Computed values

Formula, System, Theory, Remark, Free-surface segregation energy from a substitutional site in bulk Cu (negative if bound) (solute on the Cu fracture surface) [eV]
Pd at the Cu(111)/C-terminated 3C-SiC(-1-1-1) coincidence interface, "Γ = 1/0.72 atoms/nm², 13:9 interface supercell, twisted by 13.9°, SiC lattice strained -1.4% and -1.4%", r²SCAN, "not checked against measurements; an idealized interface, with no sites tried inside the SiC", -0.19